With DFT-r2SCAN, we obtain for interstitial H near the interface of Si3N4 on the polar faces of GaN (3.7 Å into the GaN from interface 1, the Ga face, (0001), of GaN against Si3N4, bonded to 1 N at charge +1, bonded to 2 Ga at charge -1, Fermi level at the VBM of GaN, against H2 molecules) (remark: one site in one model; its depth differs with its charge; not checked against measurements) an E^f (q = -1) of 4.26 eV.
With r2SCAN on HSE06 geometries, we obtain for a Hf dopant on a Si site adjacent to an O dopant on a N site in β-Si3N4 (charge 0, spin 1/2, on the N site with 3 Si at a mean 1.73 Å, about Cs symmetry, nucleus: Si with 1 O at 1.70 Å and 3 N at 1.70 to 1.75 Å, 2.96 Å from the atom with the most spin) (remark: this charge is never the stable one) a site spin magnetisation (Voronoi-cell integration) of 0.015 electrons.
With r2SCAN+rVV10, we obtain for the band of the O-H stretch of hydrogen-bonded OH bonded to Si (the 3rd highest in wavenumber of 3 such; one mode per cell) at the reacting site after the step O-H* + SiMe3(OMe) → O-SiMe2(OMe)* + CH4 on amorphous SiO2 with 4.1 OH per nm² (1.5 nm² cell) (remark: not checked against measurements; one small patch, and a learned potential made the glass; the product may have lower forms) an out-of-plane IR intensity per cell of 77 km/mol.
Calculations on the pre-reactive complex for the protonolysis reaction Ti(CH3)Cl3 + N2H4 → Ti(NH2NH)Cl3 + CH4 in the gas phase (S = 0) with ωB97M-V//ωB97X-D3(BJ) (remark: not checked against measurements) yield an enthalpy at 298 K with respect to the infinitely separated reactants of -73.0 kJ/mol.
Calculations on a Ti dopant on a Hf site adjacent to an O vacancy in HfSiO4 (space group #141) (charge 0, atom: Si with 3 O at 1.65 to 1.68 Å, 1.4 Å from the defect) with HSE06 ΔSCF on r2SCAN geometries (remark: such values missed their lab check; the frozen core may make Si's shifts 10 to 20% too large) yield a Si 2p core-level binding energy shift from the defect-free crystal of -1.14 eV.
With ωB97M-V//r2SCAN+rVV10, we obtain for acetylacetone (enol) adsorbed on Ge(111), with one Cl on each top Ge atom (associative (non-dissociative) adsorption at 0.80 nm⁻²) (remark: not checked against measurements) a binding energy to the surface (negative if bound) of -0.43 eV.
With r2SCAN with HSE06 band edges, we obtain for a Nb dopant on a Sc site in cubic Sc2O3 (space group #206) (8a site, CN = 6 (O), d_avg = 2.12 Å) (remark: less sure for a partly filled d or f shell; the host's gap may be too narrow) a (1-/2-) double acceptor level above the valence band of 5.39 eV and a (1-/2-) double acceptor level below the conduction band of 0.30 eV.
With DFT-r2SCAN, we obtain for an O atom (bonded to 2 Ga and 1 Zn; 1.97 Å from the defect) at an O vacancy holding two H (charge +2; as one H on metal and a hydroxyl; the missing O was bonded to 2 Ga and 1 Zn; nearest metals Ga at 1.9 Å, Ga at 2.2 Å, Zn at 2.6 Å, Ga at 3.0 Å and Ga at 3.6 Å) in amorphous multicomponent oxide with In, Ga and Zn cations in a mole ratio of 1:4:1 (remark: such values missed their lab check; a learned potential made the glass) an oxygen-17 quadrupolar coupling C_Q of 4.61 MHz and a quadrupolar asymmetry parameter ηQ of 0.41.
Calculations on a S dopant on a P site adjacent to a Ga vacancy in zincblende GaP (charge state -2) with DFT-r2SCAN yield an average Bader charge of 3 P atoms 2.8 Å from the defect center of -0.68 e, an average Bader charge of 3 Ga atoms 3.0 Å from the defect center of 0.88 e, an average Bader charge of 6 Ga atoms 4.0 Å from the defect center of 0.77 e and an average Bader charge of 3 Ga atoms 4.8 Å from the defect center of 0.78 e.
Calculations on a Li dopant on a Ga site adjacent to a Si dopant on a Ga site in monoclinic Ga2O3 (charge +1, spin 1, on the Ga site with 4 O at a mean 1.84 Å and the Ga site with 4 O at a mean 1.84 Å, about C1 symmetry, nucleus: Ga with 6 O at 1.93 to 2.07 Å, 2.03 Å from the atom with the most spin) with DFT-HSE06 (remark: the isotropic part lacks core polarization) yield a principal value of A(⁶⁹Ga) closest to zero of -30.8 MHz, a ⁶⁹Ga principal hyperfine coupling constant (second largest in magnitude) of -31.2 MHz and a ⁶⁹Ga A-tensor eigenvalue of largest magnitude of -32.2 MHz.
With optB88-vdW//rev-vdW-DF2, we obtain for the reaction Rh(acac)(cod)* → Rh(acac)* + cod* on Rh(111) precovered with 5.1 H per nm² (1.57 nm² cell, acac: acetylacetonate, cod: 1,5-cyclooctadiene) (remark: the same calculation in rev-vdW-DF2 missed its lab check on clean surfaces' barriers; only an estimate, as no saddle converged) an activation energy (Ea) relative to the adsorbed reactant state of 1.76 eV.
With r2SCAN+rVV10//rev-vdW-DF2, we obtain for atomic Cl adsorbed on Ru/Si-terminated CsCl-type RuSi(110) precovered with 6.2 CO per nm² (supercell area of 0.97 nm²) (remark: the same calculation in rev-vdW-DF2 missed its lab check on clean surfaces; the surface itself rearranges) a ΔE_ads (negative for stable adsorption) of -3.03 eV and a weakening of adsorption relative to the clean surface (positive if weaker) of 0.03 eV.
Calculations on solid Fe(tmeda)(C6H14N3)2 (C6H14N3 has SMILES CC[N-]N=NC(C)(C)C) (molecular crystal, space group Pna21, 4 formula units per primitive cell, an ordered model of a disordered crystal) with rev-vdW-DF2 yield a dens. of 1.177 g/cc, a shortest unit-cell edge of 8.877 Å, an intermediate lattice parameter of 15.814 Å and a largest of the lattice parameters a, b and c of 17.230 Å.
Calculations on a Zn atom (bonded to 4 O; 3.69 Å from the defect) at interstitial H (charge -1; as H on metal; nearest metals Zn at 1.7 Å, Zn at 1.7 Å, Zn at 2.9 Å, Zn at 3.1 Å and Zn at 3.2 Å) in amorphous In-Zn-O with In:Zn = 1:5 with LAK on r2SCAN geometries (remark: such values missed their lab check; a learned potential made the glass; usually not the lowest form at this charge; the sign means little, as η is near 1) yield a zinc-67 quadrupolar coupling C_Q of 16.3 MHz.
With rev-vdW-DF2, we obtain for the reaction Hf(N(CH3)2)3(NH3)(Cp)* → Hf(N(CH3)2)2(NH3)(Cp)* + N(CH3)2* on Hf/N-terminated HfN(100) (remark: this method missed its lab check) an activation energy (Ea) relative to the adsorbed reactant state of 0.71 eV.
Calculations on an O atom (bonded to 4 In; 3.34 Å from the defect) at interstitial H (charge -1; as a hydroxyl; nearest metals In at 2.4 Å, In at 2.5 Å, In at 2.7 Å, In at 2.9 Å and In at 2.9 Å) in amorphous In2O3 with LAK on r2SCAN geometries (remark: such values missed their lab check; a learned potential made the glass; it may ionize in a larger cell; metals trap two of the electrons, and in HSE06 such forms are almost never as stable as charge +1; includes a lasting rearrangement of the glass) yield an oxygen-17 quadrupolar coupling C_Q of 1.81 MHz.
With r2SCAN on HSE06 geometries, we obtain for a F dopant on a C site adjacent to a vanadium dopant on a Si site in 4H-SiC (4H polytype, charge +1, spin 3/2, on the hexagonal site of C and the quasi-cubic site of Si, about C1 symmetry, nucleus: Si with 4 C at 1.86 to 1.89 Å, 3.12 Å from the atom with the most spin) (remark: this charge is never the stable one; a state with opposed spins is lower; the ground state is unsure) a site spin magnetisation (Voronoi-cell integration) of 0.018 electrons.
Calculations on a Pd dopant on a Ge site in zincblende Ge0.5Si0.5 with DFT-HSE06 yield a most positive thermodynamically stable charge state of 1 e.
With scalar-relativistic MP2, we obtain for an isolated system of one neutral lutetium atom and one neutral lead atom (lowest-lying state found, central collision (b = 0), energy in the centre-of-mass frame) (remark: not checked against measurements; lacks spin-orbit coupling, which matters here) a turning-point distance for a collision energy of 1 eV of 2.187 Å, a turning-point distance for a collision energy of 3 eV of 2.059 Å, a turning-point distance for a collision energy of 10 eV of 1.832 Å, a turning-point distance for a collision energy of 30 eV of 1.575 Å and a turning-point distance for a collision energy of 100 eV of 1.279 Å.
Calculations on substitutional B_Si near the interface of SiO2 with an Si(001) substrate (Si side of interface 1, d = 0.6 Å) with DFT-HSE06 (remark: one site in one model; this method missed its lab check) yield an ε(0/-1) − E_VBM, Si of 0.64 eV.
With PBEsol + harmonic transition-state theory on rescaled r2SCAN geometries and vibrations, we obtain for interstitial B (B_i) diffusion in Ni2Si (space group #62) (in the direction of most rapid transport, [010]) (remark: not checked against measurements; most of the impurity would be trapped at vacancies, so a measured diffusivity would be lower; reaching this path from the most stable site may cost more) a log10 diffusivity (m²/s, T = 100 °C) of -14.2, a log10 diffusivity (m²/s, T = 400 °C) of -10.9, a log10 diffusivity (m²/s, T = 800 °C) of -9.3, an Arrhenius activation energy Ea of diffusion at 400 °C of 0.55 eV and a log10 D0 (D0 in m²/s, T = 400 °C) of -6.7.
Calculations on an O atom (bonded to 3 Al at 1.80 to 1.88 Å; 2.5 Å from the defect's centre; 1.9 Å into the amorphous Al2O3 from the interface) at an O vacancy (charge 0; 1.0 Å into the amorphous Al2O3 from the interface) in a stack of Al2O3 (amorphous) on Ga2O3(-201) (β phase) with HSE06 ΔSCF (remark: atoms' shifts narrowly missed their lab check; one small model of the interface; the glass has partly ordered; includes this model's interface dipole) yield a core-level O 1s binding-energy shift relative to the mean line inside the β-Ga2O3 without the defect of 0.07 eV.
Calculations on a Pd dopant on a B site in c-BP with DFT-HSE06 yield a ZPL energy for electron capture by the +1 charge state of 1.23 eV, a reorganisation energy λ for electron capture by a centre of charge +1 of 0.14 eV, a mean phonon energy Eph for capture of an electron by the +1 charge state of 55 meV, a Huang–Rhys factor S (lower bound, electron capture, q = +1) of 2.5, a classical activation energy for non-radiative electron capture by a centre of charge +1 of 2.18 eV and a luminescence peak if a centre of charge +1 captures an electron radiatively of 1.10 eV.
Calculations on the ligand transfer F* + SnCl4 → Cl* + SnFCl3, which hands Cl to a top Mg atom (originally bonded to 5 F) on (110) surface of MgF2 (1.58 nm² supercell) with RPBE//r2SCAN+rVV10 (remark: r2SCAN+rVV10 missed its lab check on barriers; a higher saddle may lie on the way; a lower path may exist; the saddle may be that of another motion) yield an E(TS) − E(adsorbed state) of 0.68 eV, a transition state energy with respect to the separated reactants of 0.97 eV and an energy barrier of the back reaction from the adsorbed products of -0.07 eV.